{"formula": "α-cristobalite SiO2(101) with 4.9 single silanols per nm²", "case": "band of the bend of OH bonded to Si (mixed with the motion of the slab's own bonds; Si-O stretch of OH bonded to Si; the lower in wavenumber of 2 such; 2 modes per cell) at the reacting site after the step O-HfCl3* + HCOOH → O-HfCl2(O2CH)* + HCl (earlier: HfCl4 binds at O-H and loses Cl as HCl), 1.6 nm² cell", "xc": "r2SCAN+rVV10", "remark": "not checked against measurements; the product may have lower forms; less sure, as it couples to atoms that were held", "surface-normal component of the infrared intensity per cell [km/mol]": 130}